{"formula": "gaseous IrFCl⁻", "case": "triplet, anion of: chlorofluoroiridium", "xc": "B2GP-PLYP-D3(BJ)//ωB97X-D3(BJ)", "remark": "the singlet is spin-contaminated, so the true gap is probably about twice this", "ΔE_elec(singlet − triplet) [eV]": 0.42}